Computed values

| crystal | symmetry | system | theory | remark | result |
|---|---|---|---|---|---|
| alpha-quartz SiO2 | P3221 | interstitial Na, net spin 1 μB at charge 0 and 0 μB at charge -1, in a metastable form at charge -1 | r²SCAN | one charge is never the lowest (negative U); one vibration describes it poorly; such values missed their lab check | Huang–Rhys factor on the q = 0 potential energy surface, starting from the q = -1 structure 93; ħΩ (charge 0, 0/-1 configuration coordinate) 34 meV; ħΩ (charge -1, 0/-1 configuration coordinate) 48 meV; emission bandwidth at 0 K for hole capture by a center of charge -1 0.61 eV |
| zinc blende Si0.5Ge0.5 | - | Y_Si center, an ordered alloy, net spin 0 μB at charge +1 and 1 μB at charge 0 | HSE06 | one vibration describes it poorly; such values missed their lab check | Huang–Rhys factor on the q = +1 potential energy surface, starting from the q = 0 structure 40; ħΩ (charge +1, +1/0 configuration coordinate) 9 meV; Huang–Rhys factor on the q = 0 potential energy surface, starting from the q = +1 structure 27; ħΩ (charge 0, +1/0 configuration coordinate) 7 meV; emission FWHM at 0 K for electron capture in charge state +1 0.03 eV |
| beta-silicon nitride | - | Rh_Si center, net spin 1 μB at charge -2 and 0 μB at charge -3, in a metastable form at charge -2 | HISS | one charge is never the lowest (negative U); the spin is unsure; a lower electronic state was found; one vibration describes it poorly; such values missed their lab check | Huang–Rhys factor on the q = -2 potential energy surface, starting from the q = -3 structure 55; ħΩ (charge -2, -2/-3 configuration coordinate) 34 meV; Huang–Rhys factor on the q = -3 potential energy surface, starting from the q = -2 structure 25; ħΩ (charge -3, -2/-3 configuration coordinate) 40 meV |
| baddeleyite-type hafnia | - | Cu_Hf center, net spin 1 μB at charge 0 and 2 μB at charge -1, in a metastable form at charge -1 | r²SCAN | the same atoms are lower as another defect; a lower electronic state was found; one vibration describes it poorly; from an extrapolated curve; such values missed their lab check | Huang–Rhys factor on the q = 0 potential energy surface, starting from the q = -1 structure 36 |